Na2AgAlAs2 (Ibam) was studied in r2SCAN, where its electron density of states mass equals 0.13 m_e, its effective density of conduction states at 300 K equals 1.2e+18 per cm³, its distance to the next conduction band equals 0.75 eV, its hole mass equals 0.32 m_e, its hole density of states mass equals 0.48 m_e and its effective density of valence states at 300 K equals 8.4e+18 per cm³. KNaSe (Pnma) was studied in r2SCAN+rVV10, where its electron density of states mass equals 0.26 m_e, its effective density of conduction states at 300 K equals 3.4e+18 per cm³, its distance to the next conduction band equals 1.45 eV, its hole mass equals 2.3 m_e, its hole density of states mass equals 2.6 m_e and its effective density of valence states at 300 K equals 1.1e+20 per cm³.